Simulation summary

Formula  Symmetry  System  Theory  Remark  Result
tetragonal SrTiO3  I4/mcm  substitutional Mg impurity at the Ti site adjacent to a substitutional Nb impurity at the Ti site (Mg_Ti–Nb_Ti), charge -1, atom: Mg with 6 O at 2.01 to 2.03 Å, part of the defect  r2SCAN ΔSCF  such values missed their lab check, which had only other elements; the frozen core may make Mg's shifts 10 to 20% too large  Mg 2p core-level binding energy shift relative to substitutional Mg on the Ti site in charge state -2 -0.01 eV; initial-state Mg 2p binding-energy shift with respect to the Mg_Ti defect with charge -2 -0.02 eV; core-hole screening contribution to the Mg 2p binding-energy shift with respect to substitutional Mg_Ti with charge -2 0.01 eV
cuprite (Cu2O)  -  substitutional Mg impurity at the Cu site adjacent to a Cu-site vacancy (Mg_Cu–V_Cu), charge 0, atom: Mg with 4 O at 1.99 to 2.00 Å, part of the defect  r2SCAN ΔSCF  such values missed their lab check, which had only other elements; the frozen core may make Mg's shifts 10 to 20% too large  Mg 2p core-level binding energy shift relative to substitutional Mg on the Cu site in charge state +1 -0.84 eV; initial-state Mg 2p binding-energy shift with respect to the Mg_Cu defect with charge +1 -0.86 eV; core-hole screening contribution to the Mg 2p binding-energy shift with respect to substitutional Mg_Cu with charge +1 0.02 eV
4H-SiC  -  substitutional Cl impurity at the C site adjacent to a substitutional Mg impurity at the Si site (Cl_C–Mg_Si), 4H polytype, charge +1, on the C site with 4 Si at 1.89 Å and the Si site with 4 C at 1.89 to 1.90 Å, atom: Mg with 3 C at 2.01 Å and 1 Cl at 2.33 Å, part of the defect  HSE06 ΔSCF on r2SCAN geometries  such values missed their lab check, which had only other elements; the frozen core may make Mg's shifts 10 to 20% too large  Mg 2p core-level binding energy shift relative to substitutional Mg on the Si site in charge state -2 1.72 eV
monoclinic HfO2  P21/c  Mg on Hf's site next to interstitial Cu, charge +1, atom: Mg with 7 O at 2.02 to 2.58 Å and 1 Cu at 2.51 Å, part of the defect  r2SCAN ΔSCF  such values missed their lab check, which had only other elements; the frozen core may make Mg's shifts 10 to 20% too large  Mg 2p core-level binding energy shift relative to substitutional Mg on the Hf site in charge state -2 0.62 eV; initial-state Mg 2p binding-energy shift with respect to the Mg_Hf defect with charge -2 0.74 eV; core-hole screening contribution to the Mg 2p binding-energy shift with respect to substitutional Mg_Hf with charge -2 -0.12 eV
MgO  Fm-3m  substitutional Cd impurity at the Mg site (Cd_Mg), charge 0, atom: Mg with 6 O at 2.01 to 2.11 Å, 4.2 Å from the defect  PBEsol ΔSCF on r2SCAN geometries  such values missed their lab check, which had only other elements; the frozen core may make Mg's shifts 10 to 20% too large  Mg 2p core-level shift relative to the perfect crystal -0.16 eV
bixbyite In2O3  Ia-3  substitutional Mg impurity at the In site adjacent to a substitutional Zr impurity at the In site (Mg_In–Zr_In), charge 0, on the In site with 6 O at 2.18 Å and the In site with 6 O at 2.13 to 2.23 Å, atom: Mg with 6 O at 2.11 to 2.23 Å, part of the defect  PBEsol ΔSCF on r2SCAN geometries  such values missed their lab check, which had only other elements; the frozen core may make Mg's shifts 10 to 20% too large  Mg 2p core-level binding energy shift relative to substitutional Mg on the In site in charge state -1 0.48 eV
zinc-blende GaAs  F-43m  Mg on Ga's site next to S on As's site, charge 0, atom: Mg with 1 S at 2.49 Å and 3 As at 2.55 Å, part of the defect  PBEsol ΔSCF on r2SCAN geometries  such values missed their lab check, which had only other elements; one k-point can split like atoms by about 0.3 eV; the frozen core may make Mg's shifts 10 to 20% too large  Mg 2p core-level binding energy shift relative to substitutional Mg on the Ga site in charge state -1 0.72 eV
monoclinic ZrO2  P21/c  substitutional Cl impurity at the O site adjacent to a substitutional Mg impurity at the Zr site (Cl_O–Mg_Zr), charge +3, on the O site with 3 Zr at 2.05 to 2.16 Å, atom: Mg with 5 O at 1.94 to 2.18 Å and 1 Cl at 2.44 Å, part of the defect  r2SCAN ΔSCF  such values missed their lab check, which had only other elements; the frozen core may make Mg's shifts 10 to 20% too large  Mg 2p core-level binding energy shift relative to substitutional Mg on the Zr site in charge state -2 0.96 eV; initial-state Mg 2p binding-energy shift with respect to the Mg_Zr defect with charge -2 1.10 eV; core-hole screening contribution to the Mg 2p binding-energy shift with respect to substitutional Mg_Zr with charge -2 -0.14 eV
quartz (SiO2)  P3221  substitutional B impurity at the Si site adjacent to a substitutional Mg impurity at the Si site (B_Si–Mg_Si), charge -1, atom: Mg with 4 O at 1.83 to 2.03 Å, part of the defect  r2SCAN ΔSCF  such values missed their lab check, which had only other elements; the frozen core may make Mg's shifts 10 to 20% too large  Mg 2p core-level binding energy shift relative to substitutional Mg on the Si site in charge state -2 2.73 eV; initial-state Mg 2p binding-energy shift with respect to the Mg_Si defect with charge -2 2.61 eV; core-hole screening contribution to the Mg 2p binding-energy shift with respect to substitutional Mg_Si with charge -2 0.12 eV